First-principles data

[r²SCAN] RuAl [Pm-3m], Ti-H pair (Ti on Al's site and interstitial H), CsCl type structure, 108-site supercell, 3.47 Å apart, sharing 1 host neighbour, H beside 2 Ru and 2 Al: shortest hydrogen-ruthenium distance = 1.67 angstrom